Computed values

Task: estimate the r2SCAN+rVV10 result for a free-standing (110) film of 5 cation layers cut from polar orthorhombic (Pmn21) HfO2 (indexed on a 3.4 × 5.1 × 3.8 Å cell, in-plane lattice relaxed, with areas as cut, bare) (remark: not checked against measurements).
Answer: energy of the parent bulk crystal relative to the bulk monoclinic (P21/c) phase 109.9 meV per cation

Task: estimate the LDA on r2SCAN+rVV10 geometries result for a freestanding (100)-oriented nonpolar Pbcn Hf0.5Zr0.5O2 thin film with a thickness of 2 cation layers (bare slab with cations ordered in alternating Hf and Zr planes, Miller indices for a 4.9 × 5.7 × 5.2 Å cell) (remark: not checked against measurements).
Answer: energy of the parent bulk crystal relative to the bulk monoclinic (P21/c) phase 194.4 meV per cation